First-principles data

[optB88-vdW//rev-vdW-DF2] bond-breaking step NH₃* → NH₂* + hydrogen adatom on molybdenum (110) with a preadsorbed CO density of 12.5 nm⁻², supercell area of 1.12 nm² (remark: the same calculation in rev-vdW-DF2 missed its lab check on clean surfaces' barriers; the products may have a lower form, or attract): E_a,rev (from separately adsorbed products) = 0.91 eV